Simulation summary

Task: estimate the ωB97M-V//ωB97X-D3(BJ) result for the gas-phase protonolysis of the hfac ligand of Rh(hfac)(CO)₂ by H₂O₂, forming Rh(OOH)(CO)₂ and Hhfac (Hhfac: hexafluoroacetylacetone (enol), hfac: hexafluoroacetylacetonate) (remark: this method missed its lab check on transition metals' reaction enthalpies).
Answer: reaction enthalpy at 298 K 103.1 kJ/mol, Gibbs energy of reaction at 100 °C and 1 bar 90.8 kJ/mol, Gibbs energy of reaction at 200 °C and 1 bar 86.9 kJ/mol, Gibbs energy of reaction at 300 °C and 1 bar 82.9 kJ/mol and Gibbs energy of reaction at 400 °C and 1 bar 78.9 kJ/mol

Task: estimate the PW6B95-D3(BJ)//ωB97X-D3(BJ) result for the protolysis reaction RhF₆(g) + (CH₃)₂NNH₂(g) → Rh(CH₃N(CH₃)NH)F₅(g) + HF(g) (remark: the same calculation in ωB97M-V missed its lab check on transition metals' reaction enthalpies; a species has a lower, rearranged form).
Answer: reaction enthalpy at 298 K -401.1 kJ/mol

Q: What does ωB97M-V//ωB97X-D3(BJ) give for the gas-phase conversion of Pt(CH₃)₂(CO)₂ to Pt(CH₃O)(CH₃)(CO)₂ via protonolysis by CH₃OH with release of CH₄ (remark: this method missed its lab check on transition metals' reaction enthalpies)?
A: The reaction enthalpy at 298 K is -12.0 kJ/mol, the Gibbs energy of reaction at 100 °C and 1 bar is 2.2 kJ/mol, the Gibbs energy of reaction at 200 °C and 1 bar is 6.0 kJ/mol, the Gibbs energy of reaction at 300 °C and 1 bar is 9.7 kJ/mol and the Gibbs energy of reaction at 400 °C and 1 bar is 13.5 kJ/mol.

Q: What does PW6B95-D3(BJ)//ωB97X-D3(BJ) give for the gas-phase conversion of PtF₆ to Pt(CH₃O)F₅ via protonolysis by CH₃OH with release of HF (remark: the same calculation in ωB97M-V missed its lab check on transition metals' reaction enthalpies; a species has a lower, rearranged form; strong spin-orbit coupling is left out)?
A: The reaction enthalpy at 298 K is -152.0 kJ/mol.

Task: estimate the r2SCAN-D4//ωB97X-D3(BJ) result for the gas-phase conversion of In(CH₃)₃ to In(CH₃)₂Br via protonolysis by HBr with release of CH₄.
Answer: reaction enthalpy at 298 K -186.5 kJ/mol

Task: estimate the PW6B95-D3(BJ)//ωB97X-D3(BJ) result for the Ga(CH₃CH)(C₂H₅)₂ + OH abstraction channel of the gas-phase O + Ga(C₂H₅)₃ reaction.
Answer: reaction enthalpy at 298 K -39.2 kJ/mol

Task: estimate the ωB97M-V//ωB97X-D3(BJ) result for the gas-phase protolysis Ru(C2H5)Cp(CO)2 + CH3CH2OH → Ru(CH3CH2O)(C2H5)(CO)2 + CpH (remark: this method missed its lab check on transition metals' reaction enthalpies).
Answer: reaction enthalpy at 298 K 178.2 kJ/mol, Gibbs energy of reaction at 100 °C and 1 bar 171.9 kJ/mol, Gibbs energy of reaction at 200 °C and 1 bar 170.7 kJ/mol, Gibbs energy of reaction at 300 °C and 1 bar 169.6 kJ/mol and Gibbs energy of reaction at 400 °C and 1 bar 168.6 kJ/mol

Task: estimate the PBE0-D3(BJ)//ωB97X-D3(BJ) result for the protolysis reaction HfCl₄(g) + (CH₃)₃CNH₂(g) → Hf((CH₃)₃CNH)Cl₃(g) + HCl(g) (remark: the same calculation in ωB97M-V missed its lab check on transition metals' reaction enthalpies).
Answer: reaction enthalpy at 298 K 62.1 kJ/mol

Q: What does PBE0-D3(BJ)//ωB97X-D3(BJ) give for the Si(OCH₂)(OCH₃)₃ + OH abstraction channel of the gas-phase O + Si(OCH₃)₄ reaction?
A: The reaction enthalpy at 298 K is -32.4 kJ/mol.

Q: What does PW6B95-D3(BJ)//ωB97X-D3(BJ) give for the gas-phase reaction of IrH(PF₃)₃ with CH₃CH₂I giving the oxidative-addition product IrH(C₂H₅)I(PF₃)₃ (remark: the same calculation in ωB97M-V missed its lab check on transition metals' reaction enthalpies)?
A: The reaction enthalpy at 298 K is -128.2 kJ/mol.

Task: estimate the r2SCAN-D4//ωB97X-D3(BJ) result for the gas-phase abstraction Cu(dmap)2 + OH → Cu(CH₃N(CH₃)CHCH(CH₃)O)(dmap) + H₂O (dmap: 1-dimethylamino-2-propoxide) (remark: the same calculation in ωB97M-V missed its lab check on transition metals' reaction enthalpies).
Answer: reaction enthalpy at 298 K -170.6 kJ/mol

Task: estimate the PW6B95-D3(BJ)//ωB97X-D3(BJ) result for the gas-phase oxidative addition Rh(EtCp)(CO) + HI → RhH(EtCp)I(CO) (remark: the same calculation in ωB97M-V missed its lab check on transition metals' reaction enthalpies).
Answer: reaction enthalpy at 298 K -211.5 kJ/mol